tetragonal BaY<sub>2</sub>O<sub>2</sub> [No. 139] by r²SCAN -> a 3.979 Å, lattice parameter c 18.41 Å, crystallographic density D<sub>x</sub> 3.955 g/cm3, average nearest-neighbor distance 2.586 Å
monoclinic NbV<sub>2</sub>In<sub>3</sub> [No. 12] by r²SCAN -> crystallographic density D<sub>x</sub> 8.313 g/cm3, average nearest-neighbor distance 2.841 Å, a 9.621 Å, lattice parameter b 4.059 Å, lattice parameter c 5.952 Å, angle β between the conventional lattice vectors a and c 112.0 deg
SrPt2Cd3 [P6/mmm] by r²SCAN -> V/N 22.0 Å3/atom
monoclinic Mg<sub>3</sub>ZnO<sub>4</sub> [No. 6] by mBEEF -> V/N 11.9 Å3/atom